Calculated properties

Crystal; Symmetry; System; Method; Remark; Result
K₃RhClF₅; No. 8; -; HSE06 hybrid DFT; doubtful; conduction-band effective mass 3.62 m_0
In3PSb2; Cm; -; GGA-PBEsol; doubtful: the cells may differ in a second way, such as a distortion that only some of them made, so their differences needn't come from the stated change; "cell parameter a 6.350 Å; conventional unit cell angle β 95.89 deg"
NbRh₄Al; No. 216; constrained to the NbCo₄Al lattice; r2SCAN meta-GGA; -; "avg. NN distance rNN 2.454 Å; average of the 6 shortest interatomic distances from the Rh site 2.327 Å"
Ga₂TeS; No. 123; -; DFT-LDA; -; density of states within about 0.2 eV of the Fermi energy 0.338 states/eV per atom
Sr₂RhCoN; No. 123; -; r2SCAN meta-GGA; -; cell volume per atom 21.9 Å3/atom
InGaS₃; No. 36; -; r²SCAN+D3(BJ); -; cell volume per atom 22.2 Å3/atom
CrAs2; Pnn2; at 10 GPa; mBJ; -; largest atomic spin magnetic moment 2.202 μB
LiTiCoSn; No. 216; constrained to the LiTiRhSn lattice; r2SCAN meta-GGA; -; "G_VRH 51.78 GPa; modulus of elasticity (Hill average) 117.5 GPa; C11 117.1 GPa; C12 21.71 GPa; C44 54.71 GPa"
TaNbS; P4mm; -; N12-SX; -; density of states within about 0.2 eV of the Fermi energy 0.418 states/eV per atom
Fe₆CoPtNi₄; No. 38; -; PET-OMat-S (machine-learned potential); -; cell volume per atom 11.7 Å3/atom
VMnCoCu; No. 47; -; GGA-PBEsol; doubtful; "orbital contribution to the magnetic moment of the most magnetic element 0.017 μB; G_VRH 105.8 GPa; modulus of elasticity (Hill average) 271.1 GPa; Poisson's ratio from the Hill-averaged bulk and shear moduli 0.281; polycrystalline P-wave velocity 6.404 km/s; shear sound speed (polycrystalline) 3.536 km/s"
MnTe₅; No. 65; -; HSE06 hybrid DFT; not the ground state; "density of states within about 0.2 eV of the Fermi energy 0.238 states/eV per atom; spin polarization ratio near the Fermi energy 23.33 %; largest atomic spin magnetic moment 4.314 μB"
PtCu₅Al₄; No. 156; biaxially strained by -3.6% in the (0001) plane; SevenNet-l3i5 (machine-learned potential); -; "energy difference ΔE with respect to the unstrained lattice 31.15 meV/atom; half-trace of the in-plane stress tensor (compression negative) -11.18 GPa"
Au₇Al₃; No. 12; -; DFT-LDA; -; density of states within about 0.2 eV of the Fermi energy 0.235 states/eV per atom
CoAuInSb; No. 31; -; mBEEF; -; computed band gap 0.00 eV
BaNiGe₂; No. 63; constrained to the BaNiSn₂ lattice; GGA-PBEsol; -; "avg. NN distance rNN 2.807 Å; d_avg (Ge site to first-shell neighbours) 2.614 Å"
NiGaSi2O6; R3; R3 order with 46% unlike pairs; HSE06 hybrid DFT; -; largest atomic spin magnetic moment 1.592 μB
In₃GaTeSe₂S; No. 8; ordering with Cm symmetry, 0% of pairs unlike; SOGGA11; doubtful: it includes the strain energy of another functional's geometry; energy relative to the Pm ordering 9.853 meV/atom
Ir₃Fe₃Pd; No. 63; at p = 6 GPa; r2SCAN meta-GGA; -; "maximum first-shell bond length around palladium 2.724 Å; (V − V0)/V0 -2.749 %"
Ba₃GeAlSn₂; No. 44; -4.5% strain along [100], no Poisson relaxation; HISS; -; computed band gap 0.00 eV
C3H3N7O3; P-1; +1.6% biaxial strain in the (100) plane, other dimensions held; r²SCAN+D3(BJ); -; conduction-band effective mass 8.52 m_0
Hf₂MoMn₃; No. 166; -; GGA-PBEsol; -; E_f -0.24 eV per atom
Nb12InAl3; Pmmm; +1.5% uniaxial strain along [010]; r2SCAN meta-GGA; -; "cell parameter a 5.182 Å; length of lattice vector b 5.314 Å; length of lattice vector c 10.35 Å; volumetric mass density 7.638 g/cm3; avg. NN distance rNN 2.613 Å; shortest Nb nearest-neighbour distance 2.476 Å"
Pb5ZnSe6; C2/m; +2% uniaxial strain along [001]; DFT-LDA; -; computed band gap 0.44 eV